{"compound": "a-Al2O3 with a surface OH coverage of 7.2 per nm²", "system": "tricarbonyl(trimethylenemethane)ruthenium adsorbed on a full inhibitor layer of acetic acid (bound by AcOH + OH* → C2H3O2* + H2O; 5.4 per nm²), less one molecule per cell,, 1.11 nm² supercell", "method": "r2SCAN+rVV10", "remark": "one patch of a glass that a learned potential made; the reference layer relaxed to a lower form; the slab has a lower form", "nearest-neighbour distance from the molecule's H to inhibitor O [Å]": 2.41, "height of the precursor Ru atom above the topmost heavy atom of the undisturbed layer [Å]": 0.6, "Bader net charge of the adsorbate [e]": 0.01}
{"compound": "a-SiO2 with a surface OH coverage of 4.1 per nm²", "system": "tricarbonyl(cycloheptatriene)molybdenum adsorbed on a full inhibitor layer of trimethoxy(propyl)silane (bound by Si(nPr)(OMe)3 + H* → SiC5H13O2* + CH4O; 2.8 per nm²), 1.45 nm² supercell", "method": "r2SCAN+rVV10", "remark": "one patch of a glass that a learned potential made; the slab has a lower form", "nearest-neighbour distance from the molecule's H to inhibitor O [Å]": 2.36, "height of the precursor Mo atom above the topmost heavy atom of the undisturbed layer [Å]": 2.3, "Bader net charge of the adsorbate [e]": -0.01}